Calculated properties

## Sc<sub>2</sub>CS (#194)
DFT (r2SCAN) results
formation energy per atom: -1.54 eV atom⁻¹

## ZrNi<sub>4</sub>P<sub>2</sub> (#136)
DFT (r2SCAN) results
bulk modulus: 213 GPa